Computed values

When trigonal ZrSnS$_3$Se [#156] is calculated with LC-ωPBE, the theoretical widest DOS gap near the Fermi level E$_F$ is 6.246 eV and the theoretical energy gap between occupied and unoccupied states is 6.246 eV.
When the point defect Mo$_\text{Zr}^{0}$ in trigonal ZrMoSeTe$_3$ [#156] (24-atom cell, from the pure elements) is calculated with r2SCAN+rVV10, the formation energy E$_f$ is 2.57 eV.
When the point defect V$_\text{K}^{0}$ in rhombohedral K$_2$HF [#166] (52-atom cell) is calculated with DFT (PBEsol), the total spin moment per cell is 1 Bohr magnetons and the max. atomic spin moment m$_s$ is 0.139 Bohr magnetons.
We ran DFT (PBEsol) on tetragonal Cu$_4$MnSe$_4$(0 0 1) surface [#121] (5.6 Å film) and found that its work function φ is 4.36 eV.
When the point defect S$_\text{Br}$ (site 1 of 3) in orthorhombic ZrIBr$_2$ [#38] (1 in 16) is calculated with HSE06+D3(BJ) (remark: doubtful: it includes the strain energy of another functional's geometry), the substitution energy E$_{sub}$ is 0.19 eV.
When a 2D form of monoclinic ZrTeS$_4$ [#10] (3 layers) is calculated with r2SCAN+rVV10, the cleaving energy is 0.29 J/m2.
We ran DFT-LDA on orthorhombic Ba$_2$VN$_3$ [#64] (remark: doubtful: it includes the strain energy of another functional's geometry) and found that its formation energy is -1.33 eV atom⁻¹.
We ran DFT-LDA on the point defect Zr$_\text{i}^{0}$ in tetragonal Zr$_4$ZnGa [#97] (24-atom cell) and found that its N(E) within ~0.4 eV of E$_F$ is 0.885 states/eV per atom.
We ran r2SCAN+SOC on Zn substituting for Al (12-fold site) in ZrRhAl5 [P4/mmm] (2.5% Zn) and found that its N(E) within ~0.4 eV of E$_F$ is 0.280 states/eV per atom.
When hexagonal YbAgGe [#189] is calculated with WC, the theoretical band gap E$_g$ is 0.00 eV. As measured, YbAgGe (P-62m) has a band gap of 0 eV (ZrNiAl type, a metal, no gap).
We ran optB88-vdW on the point defect V$_\text{Ti}^{0}$ in orthorhombic TiBr$_2$I [#40] (32-atom cell, from the pure elements) (remark: doubtful: it includes the strain energy of another functional's geometry) and found that its formation energy E$_f$ is 2.13 eV.
We ran r2SCAN meta-GGA on NbW2MoB4 [Amm2] and found that its a-axis length is 6.204 Å, its unit-cell parameter b is 3.193 Å and its lattice parameter c is 8.550 Å.
We ran DFT (PBEsol) on tetragonal PdZn$_8$(1 0 0) surface [#139] (8.1 Å film) and found that its surface energy per unit area is 1.11 J/m2.
We ran DFT-LDA on a (100) film of SrMg2Ag4 (about 11 Å thick (on the ordered crystal's own axes), with Zn for the outermost Ag) and found that its N(E) within ~0.2 eV of E$_F$ is 0.352 states/eV per atom.
When rhombohedral Y$_4$Zr$_3$O$_{12}$ [#148] is calculated with HSE06 hybrid DFT, the a-axis length is 5.627 Å, the lattice parameter c is 26.73 Å, the density is 5.582 g cm⁻³, the mean nearest-neighbour (NN) spacing is 2.123 Å and the shortest interatomic distance is 2.089 Å. When it is measured, a = 9.735, c = 9.109 Å (δ-phase, rhombohedral, X-ray powder diffraction).
We ran DFT (PBEsol) on Pd6Au5Al [Immm] and found that its θ$_D$ from the mean sound velocity is 220.1 K.